DFT results

| compound | space group | system | functional | interchain binding energy (HSE06+TS) [meV/Å] |
|---|---|---|---|---|
| silicon telluride | C2/c | scheme: MBD, parts: chains | HSE06+TS | 168 |